Simulation summary

Formula & Symmetry & System & Theory & Remark & Result \\
\hline
Mo3ZrCs2O12 & C2/c & - & DFT (r2SCAN) & - & strongest infrared line 696 cm-1; strongest infrared line's intensity 5428 km/mol; total infrared intensity 15184 km/mol; highest polar longitudinal frequency 973 cm-1 \\
Ta2MnMg2O8 & C2/c & - & r2SCAN+U & - & volume 11 Å³/atom \\
GaSe2 & P1 & - & r2SCAN and r2SCAN+rVV10 & signs depend on the cell's orientation & Pockels coefficient (r22) 8.99 pm/V; Pockels coefficient (r23) -6.53 pm/V; Pockels coefficient (r11) 6.01 pm/V; Pockels coefficient (r43) 5.38 pm/V; Pockels coefficient (r62) 4.78 pm/V; Pockels coefficient (r13) -4.42 pm/V \\
cubic MoZnSr2O6 & - & electrons in the conduction band & r2SCAN with spin–orbit coupling & - & Seebeck coefficient at 900 K (doping 1e+18 per cm³) -816 μV/K; Seebeck coefficient at 900 K (doping 1e+19 per cm³) -618 μV/K; Seebeck coefficient at 900 K (doping 1e+20 per cm³) -420 μV/K; Seebeck coefficient at 900 K (doping 1e+21 per cm³) -224 μV/K \\
InLaOSe2 & P4/nmm & - & r2SCAN with spin–orbit coupling & The undoped crystal's own electrons and holes change the coefficient by 10 μV/K or more up to 10¹⁸ per cm³ at 900 K, and the second set's often at heavier doping and lower temperature too. Those values hang on the gap, and on giving electrons and holes the same relaxation time. r2SCAN usually makes a gap too narrow. HSE06 gives these bands a gap of 1.59 eV & undoped conductivity over relaxation time (a, 600 K) 0.00024 ×10¹⁸ per Ω m s; undoped conductivity over relaxation time (a, 900 K) 0.013 ×10¹⁸ per Ω m s; undoped conductivity over relaxation time (c, 600 K) 1.6e-05 ×10¹⁸ per Ω m s; undoped conductivity over relaxation time (c, 900 K) 0.00076 ×10¹⁸ per Ω m s \\
CdBiS2Br & C2/m & - & DFT (r2SCAN) & - & mean phonon frequency (Bi) 74 cm-1; mean phonon frequency (Cd) 90 cm-1; mean phonon frequency (S) 224 cm-1; mean phonon frequency (Br) 92 cm-1 \\
SnGeOF2 & C2/m & - & r2SCAN and r2SCAN+rVV10 & - & highest polar longitudinal frequency 697 cm-1 \\
Al4SrSb2O12 & I4/m & absolute temperature 300 K & DFT (r2SCAN) & - & lattice thermal conductivity within one 100 nm grain (a) 3.3 W/(m K); lattice thermal conductivity within one 100 nm grain (b) 3.3 W/(m K); lattice thermal conductivity within one 100 nm grain (c) 4.9 W/(m K) \\
K5ThF9 & Cmc21 & - & DFT (r2SCAN) & - & elastic constant (C11) 68.5 GPa; elastic constant (C12) 24.2 GPa; elastic constant (C13) 26.3 GPa; elastic constant (C22) 61.9 GPa; elastic constant (C23) 19.5 GPa; elastic constant (C33) 34.4 GPa \\
VO(SeO3) & P21/c & at 300 K & r2SCAN+U & - & median speed (heat carriers along the best direction) 3.0 km/s; median lifetime (heat carriers along the best direction) 7.6 ps \\
schafarzikite-type MgSb2O4 & - & - & hybrid DFT (HSE06) & - & electronic permittivity 4.04; refractive index 2.01; birefringence 0.085; reflectance below the gap 0.113; electronic polarisability 13.0 Å³ per formula unit \\
Co3InSnS2 & R-3m & - & HSE06 with spin–orbit coupling & - & undoped Seebeck coefficient (600 K) 362 μV/K; undoped Seebeck coefficient (900 K) 248 μV/K \\
Ga3Pd2Mg2 & C2/m & - & DFT (r2SCAN) & - & superconducting gap 0.038 meV; London penetration depth 42 nm; coherence length 3500 nm; Sommerfeld coefficient with phonon enhancement 5.9 mJ/(K² mol of formula units); states of both spins at Fermi level 0.26 per eV per atom; plasma energy 5.6 eV \\
PrBr3 & P6_3/m & - & r2SCAN+rVV10 & - & mean on site force constant (Pr) 110 N/m; mean on site force constant (Br) 67 N/m \\
GeVO5P & P-1 & - & r2SCAN+U & without LO-TO splitting & highest zone-center phonon 1084 cm-1 \\
PtLa2CaO6 & P2_1/c & absolute temperature 300 K & DFT (r2SCAN) & - & median free path (heat carriers) 34 nm; median speed (heat carriers) 2.7 km/s; median lifetime (heat carriers) 11 ps \\